DFT results

We ran PBE0 on ordered Hf0.25Ti0.75O2 (I-42m, no. 121) (remark: doubtful: it includes the strain energy of another functional's geometry) and found that its mixing enthalpy with respect to P42/nmc HfO2 and P42/nmc TiO2 is -10.69 meV per atom.